{"compound": "Gd3Y13O24", "space_group": "P1", "method": "r2SCAN meta-GGA", "bulk elastic modulus [GPa]": 147}
{"compound": "Zn4Cr3V(P2O7)4", "space_group": "P1", "method": "r2SCAN+U", "G-modulus [GPa]": 38, "Young's modulus [GPa]": 102}
{"compound": "TaVC", "space_group": "P3m1", "method": "r2SCAN meta-GGA", "bulk elastic modulus [GPa]": 250}
{"compound": "HoBr2F", "space_group": "P6_3/mmc", "system": "(0001) surface plane", "method": "r2SCAN+rVV10", "remark": "4f levels left out", "electron affinity at the semilocal level [eV]": 3.30, "semilocal IP [eV]": 7.55}
{"compound": "rutile-type RuO2", "system": "face: (0 0 1)", "method": "DFT (PBEsol)", "area fraction of {001} facets in the Wulff shape [%]": 0.0}
{"compound": "Zr5O2", "space_group": "C2/c", "system": "(100) surface plane", "method": "the study of adsorption in HSE06 (starting from r2SCAN's structures)", "DFT-HSE06 adsorption energy of atomic hydrogen [eV]": -1.26}
{"compound": "Mn3Co4Si", "space_group": "I4/mmm", "system": "(101) surface plane", "method": "r2SCAN meta-GGA", "surface energy γ [J m⁻²]": 2.68}
{"compound": "TiV2O7", "space_group": "Pa-3", "method": "PBEsol-1/2", "direct–fundamental bandgap difference ΔE_g (PBEsol-1/2) [eV]": 0.00}